Simulation summary

Formula	Symmetry	System	Method	Remark	Sharvin conductance per unit width [G₀/nm]	Ballistic conductance normalised to cross-sectional area [×10¹⁵ S/m²]	(G_bal/A)/(G_bal/A)_bulk	σ/σ_bulk in the constant relaxation time approximation with τ = τ_bulk	G_bal/G_bal,clean along the same crystal direction
Ir (iridium)	Fm-3m	freestanding 0.77 nm (100) film, slab of 4 atomic layers, ordered H adlayer (6.7 atoms/nm²) on the top surface, 300 K, transport along [011]	PBEsol + non-self-consistent spin-orbit coupling on rescaled r²SCAN geometries	not checked against measurements	14.9	1.50	0.774	0.455	0.804